1. α-magnesium hydride: DFT (PBEsol) C33 132.1 GPa, C44 36.48 GPa, isotropic Poisson ratio (VRH) 0.239, longitudinal sound velocity vl (polycrystalline) 8.091 km/s, transverse wave speed cT in a polycrystalline solid 4.737 km/s, Debye characteristic temperature from elastic data 725.3 K
2. Zn4SO3 (space group P-43m): DFT (PBE) E_mix (ref. ZnS and ZnO, both F-43m) 75.05 meV/atom